DFT results

orthorhombic MnCoSi (Pnma), +2% uniaxial strain along [010] | LAK | magnetic moment: 1.33 μB per atom